Simulation summary

tetragonal Tb₂InGe₂ [P4/mbm] was studied in r²SCAN, where its ratio of the second-greatest to the greatest of the three principal plasma energies equals 0.86, its share of sunlight that a flat surface absorbs equals 45 %, its transmittance of daylight through a film 10 nm thick equals 21 %, its plasmonic quality −ε1/ε2 at 555 nm equals 0.00, its reflectance at 555 nm equals 51 % and its contrast of the reflectance between polarisations at 555 nm equals 4 points.

Within r²SCAN+rVV10, hexagonal Sc₂InS [P6₃/mmc] is found to have a ratio of the second-greatest to the greatest of the three principal plasma energies of 1, a share of sunlight that a flat surface absorbs of 45 %, a transmittance of daylight through a film 10 nm thick of 27 %, a plasmonic quality −ε1/ε2 at 633 nm of 0.10, a reflectance at 633 nm of 57 % and a contrast of the reflectance between polarisations at 633 nm of 2 points.

hexagonal BaSn₃ [P6₃/mmc] was studied in r²SCAN, where its ratio of the second-greatest to the greatest of the three principal plasma energies equals 0.32, its share of sunlight that a flat surface absorbs equals 40 %, its transmittance of daylight through a film 10 nm thick equals 22 %, its plasmonic quality −ε1/ε2 at 250 nm equals 0.69, its reflectance at 250 nm equals 54 % and its contrast of the reflectance between polarisations at 250 nm equals 0 points.

TaVC [P3m1] was studied in r²SCAN+rVV10, where its ratio of the second-greatest to the greatest of the three principal plasma energies equals 0.92, its share of sunlight that a flat surface absorbs equals 44 %, its transmittance of daylight through a film 10 nm thick equals 20 %, its plasmonic quality −ε1/ε2 at 633 nm equals 0.00, its reflectance at 633 nm equals 52 % and its contrast of the reflectance between polarisations at 633 nm equals 5 points.

trigonal HfNb₂C₃ [P3̄m1] was studied in r²SCAN, where its ratio of the second-greatest to the greatest of the three principal plasma energies equals 1, its share of sunlight that a flat surface absorbs equals 46 %, its transmittance of daylight through a film 10 nm thick equals 49 %, its plasmonic quality −ε1/ε2 at 633 nm equals 0.07, its reflectance at 633 nm equals 41 % and its contrast of the reflectance between polarisations at 633 nm equals 5 points.

Within r²SCAN, hexagonal In₂Ta₃S₆ [P6̄2m] is found to have a ratio of the second-greatest to the greatest of the three principal plasma energies of 1, a share of sunlight that a flat surface absorbs of 66 %, a transmittance of daylight through a film 200 nm thick of 1 %, a plasmonic quality −ε1/ε2 at 555 nm of 0.00, a reflectance at 555 nm of 37 % and a contrast of the reflectance between polarisations at 555 nm of 5 points.

Within r²SCAN, hexagonal LiErSn [P6₃mc] is found to have a ratio of the second-greatest to the greatest of the three principal plasma energies of 1, a share of sunlight that a flat surface absorbs of 53 %, a transmittance of daylight through a film 10 nm thick of 27 %, a plasmonic quality −ε1/ε2 at 250 nm of 0.133, a reflectance at 250 nm of 44 % and a contrast of the reflectance between polarisations at 250 nm of 8 points.

Within r²SCAN, cubic Y₁₂Co₆Cu [Im3̄] is found to have a ratio of the second-greatest to the greatest of the three principal plasma energies of 1, a share of sunlight that a flat surface absorbs of 44 %, a transmittance of daylight through a film 10 nm thick of 23 %, a plasmonic quality −ε1/ε2 at 633 nm of 0.00, a reflectance at 633 nm of 51 % and a contrast of the reflectance between polarisations at 633 nm of 0 points.

monoclinic Pd₁₆B₃ [C2/c] was studied in r²SCAN, where its ratio of the second-greatest to the greatest of the three principal plasma energies equals 0.96, its share of sunlight that a flat surface absorbs equals 35 %, its transmittance of daylight through a film 10 nm thick equals 27 %, its plasmonic quality −ε1/ε2 at 633 nm equals 0.46, its reflectance at 633 nm equals 62 % and its contrast of the reflectance between polarisations at 633 nm equals 2 points.

Within r²SCAN, tetragonal Nb₃Si₂ [P4/mbm] is found to have a ratio of the second-greatest to the greatest of the three principal plasma energies of 1, a share of sunlight that a flat surface absorbs of 43 %, a transmittance of daylight through a film 10 nm thick of 24 %, a plasmonic quality −ε1/ε2 at 633 nm of 0.00, a reflectance at 633 nm of 55 % and a contrast of the reflectance between polarisations at 633 nm of 0 points.

Within r²SCAN, orthorhombic Sr₂Cu₃Ga₅ [Ibam] is found to have a ratio of the second-greatest to the greatest of the three principal plasma energies of 0.97, a share of sunlight that a flat surface absorbs of 31 %, a transmittance of daylight through a film 10 nm thick of 30 %, a plasmonic quality −ε1/ε2 at 633 nm of 0.77, a reflectance at 633 nm of 69 % and a contrast of the reflectance between polarisations at 633 nm of 3 points.

Fe5Zn4 [I4/mmm] was studied in r²SCAN, where its ratio of the second-greatest to the greatest of the three principal plasma energies equals 0.96, its share of sunlight that a flat surface absorbs equals 34 %, its transmittance of daylight through a film 10 nm thick equals 30 %, its plasmonic quality −ε1/ε2 at 633 nm equals 0.51, its reflectance at 633 nm equals 62 % and its contrast of the reflectance between polarisations at 633 nm equals 2 points.

filled beta-Mn-type Mo₃Pd₂N was studied in r²SCAN, where its ratio of the second-greatest to the greatest of the three principal plasma energies equals 1, its share of sunlight that a flat surface absorbs equals 34 %, its transmittance of daylight through a film 200 nm thick equals 0.00 %, its plasmonic quality −ε1/ε2 at 555 nm equals 0.14, its reflectance at 555 nm equals 65 % and its contrast of the reflectance between polarisations at 555 nm equals 0 points.

orthorhombic Co₃AlSi₅ [Imm2] was studied in r²SCAN, where its ratio of the second-greatest to the greatest of the three principal plasma energies equals 0.94, its share of sunlight that a flat surface absorbs equals 39 %, its transmittance of daylight through a film 10 nm thick equals 54 %, its plasmonic quality −ε1/ε2 at 633 nm equals 0.46, its reflectance at 633 nm equals 48 % and its contrast of the reflectance between polarisations at 633 nm equals 1 points.

cubic Sc₂N [Fd3̄m] was studied in r²SCAN+rVV10, where its ratio of the second-greatest to the greatest of the three principal plasma energies equals 1, its share of sunlight that a flat surface absorbs equals 56 %, its transmittance of daylight through a film 10 nm thick equals 42 %, its plasmonic quality −ε1/ε2 at 633 nm equals 0.00, its reflectance at 633 nm equals 44 % and its contrast of the reflectance between polarisations at 633 nm equals 0 points.

tetragonal Zr₂NbGe₂ [P4/mbm] was studied in r²SCAN, where its ratio of the second-greatest to the greatest of the three principal plasma energies equals 1, its share of sunlight that a flat surface absorbs equals 48 %, its transmittance of daylight through a film 10 nm thick equals 29 %, its plasmonic quality −ε1/ε2 at 633 nm equals 0.00, its reflectance at 633 nm equals 48 % and its contrast of the reflectance between polarisations at 633 nm equals 9 points.

monoclinic NbB₃ [C2/c] was studied in r²SCAN, where its ratio of the second-greatest to the greatest of the three principal plasma energies equals 0.98, its share of sunlight that a flat surface absorbs equals 38 %, its transmittance of daylight through a film 10 nm thick equals 25 %, its plasmonic quality −ε1/ε2 at 633 nm equals 0.17, its reflectance at 633 nm equals 57 % and its contrast of the reflectance between polarisations at 633 nm equals 8 points.

Within r²SCAN+D4, Sb8Te3 [R-3m] (remark: only rough, in a semimetal) is found to have a ratio of the second-greatest to the greatest of the three principal plasma energies of 1.

orthorhombic La₅Ni₂Al₃ [Cmcm] was studied in r²SCAN, where its ratio of the second-greatest to the greatest of the three principal plasma energies equals 0.87, its share of sunlight that a flat surface absorbs equals 40 %, its transmittance of daylight through a film 10 nm thick equals 21 %, its plasmonic quality −ε1/ε2 at 633 nm equals 0.09, its reflectance at 633 nm equals 57 % and its contrast of the reflectance between polarisations at 633 nm equals 6 points.

Within r²SCAN+rVV10, tetragonal SrCu₂As₂ [I4/mmm] is found to have a ratio of the second-greatest to the greatest of the three principal plasma energies of 1, a share of sunlight that a flat surface absorbs of 52 %, a transmittance of daylight through a film 10 nm thick of 50 %, a plasmonic quality −ε1/ε2 at 633 nm of 0.20, a reflectance at 633 nm of 41 % and a contrast of the reflectance between polarisations at 633 nm of 51 points.

hexagonal YMgGa [P6̄2m] was studied in r²SCAN (remark: only rough, in a semimetal), where its ratio of the second-greatest to the greatest of the three principal plasma energies equals 0.57.

Within r²SCAN, rhombohedral Nb₃Mo₃Al₂ [R32] is found to have a ratio of the second-greatest to the greatest of the three principal plasma energies of 0.97, a share of sunlight that a flat surface absorbs of 38 %, a transmittance of daylight through a film 200 nm thick of 0.00 %, a plasmonic quality −ε1/ε2 at 555 nm of 0.00, a reflectance at 555 nm of 55 % and a contrast of the reflectance between polarisations at 555 nm of 1 points.

monoclinic Zr₂TaTe₆ [C2/m] was studied in r²SCAN, where its ratio of the second-greatest to the greatest of the three principal plasma energies equals 0.94, its share of sunlight that a flat surface absorbs equals 56 %, its plasmonic quality −ε1/ε2 at 1550 nm equals 0.09, its reflectance at 1550 nm equals 53 % and its contrast of the reflectance between polarisations at 1550 nm equals 23 points.

Within r²SCAN, orthorhombic Hf₅Rh₂In₄ [Pbam] is found to have a ratio of the second-greatest to the greatest of the three principal plasma energies of 0.41, a share of sunlight that a flat surface absorbs of 43 %, a transmittance of daylight through a film 200 nm thick of 0.00 %, a plasmonic quality −ε1/ε2 at 555 nm of 0.00, a reflectance at 555 nm of 55 % and a contrast of the reflectance between polarisations at 555 nm of 2 points.